Computed values

[PET-OMAD-S (machine-learned potential)] BiGaO₃ (Pcca), uniaxial strain ε = +2.4% along [001]: cell volume per atom = 14.0 Å³/atom
[DFT-HSE06] MgHg₃SeTe₃ (R3m): calculated band gap = 0.70 eV
[r²SCAN+D3(BJ)] BiP₅ (Cm): ⟨d⟩ from the Bi site to its 3 NNs = 2.653 Å
[DFT-HSE06] CoNi3Ag2 (P2/m), on the lattice of CoNi3Cu2: N(E) within ~0.2 eV of E_F = 0.268 states/eV per atom, degree of spin polarisation around E_F = -15.23 %, highest spin moment of any atom = 2.231 μ_B
[DFT-PBEsol] V₄GaSn (P4/mmm): enthalpy of formation = -0.18 eV/atom
[GFN1-xTB (tight binding)] omega-titanium, uniaxial strain ε = -1.5% along [0001]: energy difference ΔE with respect to the unstrained lattice = 1.935 meV atom⁻¹, stress along the uniaxial loading direction (positive for tension) = -3.289 GPa
[HSE06+BSE] wakefieldite (yttrium orthovanadate): binding energy of the lowest Q = 0 exciton = 1.337 eV, energy of the first bright exciton = 3.638 eV, refractive index at 589 nm including excitonic effects = 2.076 [expt.: refractive index = 2.1 (tetragonal, single crystal, average index)]
[sX-LDA] Sc2AlN3 (P-3m1), +0.8% biaxial strain in the (0001) plane: calculated band gap = 1.20 eV
[PET-OMAD-S (machine-learned potential)] beryllium selenide (P4₂/mnm): cell volume per atom = 17.7 Å³/atom
[DFT-PBEsol] Be₂CdHgSe₄ (I4̄) (remark: without LO-TO splitting): highest-frequency Γ mode without LO–TO splitting = 500 1/cm
[WC] Si₄C₃Ge (P4̄3m), pressure: 8 GPa: calculated band gap = 0.00 eV
[r²SCAN+SOC] HfZrTi2Ta4Ge4 (Amm2), at 8 GPa: N(E) within ~0.4 eV of E_F = 0.496 states/eV per atom
[DFT-r2SCAN] InGa5Sb6 (P3m1), -3% biaxial strain in the (10-10) plane (remark: doubtful: differences from other cells or methods may come from unequal k-meshes, smearings or other settings; without LO-TO splitting): highest-frequency Γ mode without LO–TO splitting = 234 1/cm
[DFT-HSE06] Y₂LuAlO (P4/mmm), pressure: 5 GPa: N(E) within ~0.2 eV of E_F = 0.505 states/eV per atom
[optB88-vdW] TiIr₄Al₅ (P4/mmm): N(E) within ~0.2 eV of E_F = 0.289 states/eV per atom
[DFT (LDA)] HfTiTe6 (Pm): N(E) within ~0.2 eV of E_F = 0.330 states/eV per atom